Calculated properties

DFT (r2SCAN) run on HfTiInAl (P4mm) finished: volume per atom = 19 A^3/atom
DFT (r2SCAN) run on Pt2CuAu (R-3m) finished: mean Bader charge on platinum atoms = -0.21 e, mean Bader charge on copper atoms = 0.39 e, mean Bader charge on gold atoms = 0.04 e